At the r2SCAN level, ordered Sr2Al1.5Ga1.5 (Amm2) (remark: doubtful: two programs disagree under PBEsol) shows an E_mix (ref. Sr2Ga3 and Sr2Al3, both Cmcm) of -8.974 meV per atom.